Simulation summary

With r2SCAN, of the electrons alone, at long wavelengths, we obtain for CA2 in No. 15 a birefringence of 0.035 and a refractive index of 1.637. In experiments on CaAl4O7 (C2/c), the size of the birefringence is 0.035 (monoclinic, single crystal, at 589 nm) and the refractive index is 1.64 (single crystal, approximate, 0.4% Nd).
With r2SCAN, of the electrons alone, at long wavelengths, we obtain for Ca5Ga6O14 in Cmc21 a birefringence of 0.005 and a refractive index of 1.797.
Calculations on W$_2$Ba$_3$O$_9$ in No. 167 with HSE06, of the electrons alone, at long wavelengths yield a birefringence of 0.038 and a refractive index of 1.922.
Calculations on BiLaCaSrO$_6$ in No. 7 with r2SCAN, of the electrons alone, at long wavelengths yield a birefringence of 0.037 and a refractive index of 2.042.
With HSE06, of the electrons alone, at long wavelengths, we obtain for YLa$_3$O$_6$ in No. 206 a birefringence of 0.000 and a refractive index of 1.922.
Calculations on hafnium molybdate in No. 12 with r2SCAN, of the electrons alone, at long wavelengths yield a birefringence of 0.172 and a refractive index of 2.028.
Calculations on YMoO3 in Pnma with HSE06, on the structure from r2SCAN, of the electrons alone, at long wavelengths yield a birefringence of 0.141 and a refractive index of 2.334.
Calculations on orthorhombic perovskite lanthanum gallium oxide with HSE06, of the electrons alone, at long wavelengths yield a birefringence of 0.030 and a refractive index of 2.086.
With HSE06, on the structure from r2SCAN, of the electrons alone, at long wavelengths, we obtain for orthorhombic neodymium orthochromite a birefringence of 0.025 and a refractive index of 2.190.
Calculations on lanthanum hafnium oxide pyrochlore with HSE06, of the electrons alone, at long wavelengths yield a birefringence of 0.000 and a refractive index of 2.013.
Calculations on SnHf$_3$O$_8$ in No. 1 with r2SCAN, of the electrons alone, at long wavelengths yield a birefringence of 0.083 and a refractive index of 2.112.
With HSE06, of the electrons alone, at long wavelengths, we obtain for Ca2ZrO4 in Pbam a birefringence of 0.083 and a refractive index of 1.900.